When monoclinic CsLiCeTe₃ (cesium lithium cerium telluride) (space group P2₁/m) is calculated with r²SCAN+rVV10, the formation energy per atom is -1.4 eV/atom.

When Ca3Ce2UAs6 (space group C2/m) is calculated with r²SCAN+rVV10, the minimum uranium–arsenic bond distance d_min is 2.83 Å, the minimum cerium–arsenic bond distance d_min is 2.95 Å and the minimum calcium–arsenic bond distance d_min is 3.00 Å.

We ran r²SCAN+rVV10 on monoclinic Cs₂Tl₂Sb (cesium thallium antimonide) (space group C2/c) and found that its Vzz at the Sb nucleus is 14.8 ×10²¹ V/m², its ηQ(Sb) is 0.94, its Sb quadrupolar coupling magnitude is 194 MHz and its highest Sb NQR frequency is 51.9 MHz.

When orthorhombic intermetallic BaPd₅Sn₃ (space group Cmcm) is calculated with HSE, the calculated bandgap is 0.0 eV.

When C12H10ClIN2 (space group P-1) is calculated with r²SCAN+rVV10, the Cl quadrupolar coupling magnitude is 68.1 MHz and the highest Cl NQR frequency is 34.1 MHz.

When Cs4AtCl3 (space group Cmmm) is calculated with r²SCAN+rVV10, the mean Bader basin volume V_Bader of Cs is 40.9 Å3, the mean Bader basin volume V_Bader of At is 64.2 Å3 and the mean Bader basin volume V_Bader of Cl is 41.6 Å3.

We ran r²SCAN on MgNbRh2 (space group Fm-3m) and found that its mean Bader basin volume V_Bader of Mg is 5.0 Å3, its mean Bader basin volume V_Bader of Nb is 13.7 Å3 and its mean Bader basin volume V_Bader of Rh is 21.3 Å3.

When tetragonal intermetallic TiPdZn₆ (space group P4/mmm) is calculated with r²SCAN, the mean ε2 over 800–2500 nm (interband only, no Drude term) is 32.

We ran r²SCAN on hexagonal TmPt₂B (thulium platinum boride) (space group P6₂22) and found that its absorptive part of the interband relative permittivity at 3 eV is 14 and its absorptive part of the interband relative permittivity at 5 eV is 10.

We ran r²SCAN+rVV10 on monoclinic RbPbCuS₂ (rubidium lead copper sulfide) (space group P2/c) and found that its occupied Cu 3d band centre relative to the VBM is -2.27 eV, its S 3p orbital occupancy per atom is 4.9 and its occupied S 3p band centre relative to the VBM is -2.46 eV.

We ran r²SCAN on orthorhombic intermetallic RbHg₂ (space group Imma) and found that its B0 is 14 GPa.

We ran r²SCAN on tetragonal intermetallic Ca₂Ag₃Al₄Sn (space group P4̄m2) and found that its modulus of elasticity in shear is 27.2 GPa, its elastic modulus is 71.9 GPa, its Poisson ratio is 0.32, its crystallographic density Dx is 4.90 g/cm3, its bulk modulus is 66.6 GPa and its universal anisotropy index A^U is 0.19.

We ran r²SCAN+U on monoclinic Ba₂NpVO₆ (barium neptunium vanadium oxide) (space group C2/m) and found that its atomic volume is 15 Å³ per atom.

We ran r²SCAN on monoclinic Cu₃AsSe₃S (space group Cm) and found that its formation energy per atom is -0.2 eV/atom.

When orthorhombic NaP₅ (sodium phosphide) (space group Pnma) is calculated with r²SCAN, the hole effective mass along a is 0.55 m₀, the effective mass of holes in the b direction is 0.66 m₀ and the effective mass of holes in the c direction is 0.79 m₀.

We ran r²SCAN+rVV10 on KNa2AuS2 (space group Pnnm) and found that its minimum gold–sulfur bond distance d_min is 2.31 Å, its minimum sodium–sulfur bond distance d_min is 2.81 Å and its minimum potassium–sulfur bond distance d_min is 3.25 Å.

We ran r²SCAN on orthorhombic intermetallic ScZrAu (space group Pnma) and found that its Sc 3d orbital occupancy per atom is 1.8, its Sc 3d-band center vs. EF (occupied states) is -1.83 eV, its Zr 4d orbital occupancy per atom is 3.2, its Zr 4d-band center vs. EF (occupied states) is -2.32 eV, its Au 5d orbital occupancy per atom is 9.4 and its Au 5d-band center vs. EF (occupied states) is -5.83 eV.

When monoclinic LaPd₃P₂ (lanthanum palladium phosphide) (space group C2/m) is calculated with r²SCAN, the mean Bader basin volume V_Bader of La is 20.2 Å3, the mean Bader basin volume V_Bader of Pd is 16.7 Å3 and the mean Bader basin volume V_Bader of P is 16.8 Å3.

When rhombohedral Mg₅Ta₃N₈ (magnesium tantalum nitride) (space group R3̄m) is calculated with r²SCAN, the mean Bader basin volume V_Bader of Mg is 4.6 Å3, the mean Bader basin volume V_Bader of Ta is 9.8 Å3 and the mean Bader basin volume V_Bader of N is 14.1 Å3.

When monoclinic Na₂LaSmS₄ (sodium lanthanum samarium sulfide) (space group P2/m) is calculated with r²SCAN, the electron effective mass is 0.65 m₀.

When orthorhombic intermetallic Y₆Rh₂Ga (space group Immm) is calculated with r²SCAN, the Drude plasma frequency is 1.59 eV, the square root of the mean-square Fermi velocity is 1.88 ×10⁵ m/s, the figure of merit ρ0λ is 40.2 ×10⁻¹⁶ Ω m², the ħω_p,min is 1.43 eV, the maximum plasma frequency is 1.88 eV and the ρ × λ (best axis) is 28.8 ×10⁻¹⁶ Ω m².

When ZnAtO3(OH) (space group Cc) is calculated with r²SCAN, the calculated bandgap is 3.3 eV.

We ran r²SCAN+rVV10 on monoclinic intermetallic BaSrNi (space group C2/m) and found that its calculated bandgap is 0.0 eV.

We ran r²SCAN on orthorhombic intermetallic YZn₃ (space group Cmcm) and found that its Y 4d orbital occupancy per atom is 2.9, its Y 4d-band center vs. EF (occupied states) is -1.75 eV, its Zn 3d orbital occupancy per atom is 10 and its Zn 3d-band center vs. EF (occupied states) is -7.41 eV.